Calculated properties

[LAK on r2SCAN geometries] F-43m AlSb host with oxygen incorporated at 1.56% of the antimony lattice positions (2.7×10²⁰ cm⁻³), neutral-dopant supercell, cell held at the pristine r2SCAN+rVV10 lattice, point symmetry 3m at the site, spin-orbit coupling omitted (remark: not checked against measurements): calculated lowest majority-spin in-gap impurity band centre, E − E_VBM = 0.28 eV, calculated E_min(IB, majority spin) − E_VBM for the lowest in-gap impurity band = 0.11 eV, calculated E_IB,top − E_VBM for the lowest majority-spin in-gap impurity band = 0.33 eV, occupancy of the lowest majority-spin impurity band in the band gap = 100 %, O character of the lowest majority spin in-gap impurity band = 6 %, localisation on the atoms neighbouring O of the lowest majority-spin in-gap impurity band = 26 %